Calculated properties

When Nb2NiBi (space group P2_1/m, No. 11) ((010) plane strained biaxially by +0.5%) is calculated with r2SCAN meta-GGA, the longest Ni bond length in the first coordination shell is 2.646 Å and the out-of-plane strain ε_⊥ for the (010) orientation is -0.578 %. When W2Mn3Au (space group P6_3/mmc, No. 194) is calculated with MACE-MPA-0 (machine-learned potential) (remark: without LO-TO splitting), the highest Γ-point phonon frequency is 315 cm^-1.